Computed values

Formula, Space group, System, Functional, Remark, Result
Nb6VPd, I4/mmm, "(100) slab, slab thickness = 11.4 Å", DFT-HSE06, -, computed band gap 0.00 eV
Ba3SrTa2O9, P-3m1, "Al_Ta center, 1 in every 4 substituted", HISS, -, computed gap between filled and empty levels 2.636 eV; net spin moment of the cell 2 μB; largest spin moment on one atom 0.618 μB
Nb5Se4, I4/m, "Ga substituting for Nb (7-fold site), 1 in 15", optB88-vdW, -, density of states within about 0.4 eV of the Fermi level 0.536 states/eV per atom
Ti4AuIn3, P4/mmm, "(110) slab, slab thickness = 10.4 Å", PET-OMAD-S (machine-learned potential), -, surface energy 1.38 J/m2
Sr5Ta2Sb2O15, P3m1, -, GAM, doubtful, mean electron effective mass 0.68 m_e
SrAu2SnSeS3, P1, -, MVS, -, mean electron effective mass 0.40 m_e
In7GaAl2P6As4, C2, -, DFT-r2SCAN, -, computed band gap 1.13 eV
Ti2HfMoC4, C2/m, "(010) surface, 6.2 Å film", DFT-PBEsol, -, computed band gap 0.00 eV
Mg6AgAl, I4/mmm, "(100) slab, slab thickness = 11.2 Å", DFT-HSE06, -, computed band gap 0.00 eV
Hf3ZrBi2P2, P3m1, "(11-20) slab, slab thickness = 3.8 Å", DFT-r2SCAN, -, mean distance to the nearest neighbour 2.625 Å; distance between the film's outermost nuclei 3.551 Å; shortest distance between two atoms 2.508 Å
MgS, P63mc, "(10-10) slab, slab thickness = 3.5 Å", HSE06@PBE, -, ionization energy 5.44 eV
LaPd2Au, Pmma, -, HISS, -, computed band gap 0.00 eV
La2MnPt3As4, P-4m2, "neutral As vacancy (site 2 of 3), 30-atom cell", DFT-PBEsol, not the ground state, density of states within about 0.4 eV of the Fermi level 0.508 states/eV per atom; spin polarisation near the Fermi level -23.61 %; net spin moment of the cell 11.89 μB; largest spin moment on one atom 3.535 μB
InS, R-3m, -, DFT (LDA), -, hole mass (harmonic mean over directions) 0.262 m_e
SrI2, Pbca, "(010) slab, slab thickness = 22.7 Å", DFT-r2SCAN, -, surface energy 0.21 J/m2
YRe4Si2, P42/mnm, "Pb substituting for Si, 1 in 8", DFT-r2SCAN, -, substitution energy 4.02 eV
BaCu8P4, P-1, "(100) surface, 15.1 Å film", DFT-HSE06, -, computed band gap 0.00 eV
Ni3InSnS2, R-3m, "V_In^{×} center, 28 atoms/cell", PBEsol+DMFT, -, largest lasting moment of a d shell in the paramagnet 0.071 μB; largest instantaneous moment of a d shell 0.988 μB
NiCuAl, I4mm, "N_i^{×} center, 27 atoms/cell", DFT-r2SCAN, -, largest shift of a host atom 0.466 Å
Mg9InGa2, P4/mmm, "Ge_Ga center, 1 in every 8 substituted", r2SCAN-L, doubtful: it includes the strain energy of another functional's geometry, substitution energy 0.04 eV
MgCd4S2Se3, Cm, "N substituting for S (next to 4 Cd), 1 in 6", DFT-HSE06, -, computed widest gap near the Fermi level 1.570 eV; computed gap between filled and empty levels 0.000 eV
Cd3Zn3Se5Te, P3m1, -, DFT-r2SCAN, -, lattice constant a 4.214 Å; lattice constant c 20.86 Å
TaNb2MoS8, Pmm2, "Nb_i^{×} center, 24 atoms/cell", HSE06+D3(BJ), -, density of states within about 0.4 eV of the Fermi level 0.163 states/eV per atom
Pd2Au2Al, I4/mmm, -, DFT (LDA), -, density of states within about 0.2 eV of the Fermi level 0.291 states/eV per atom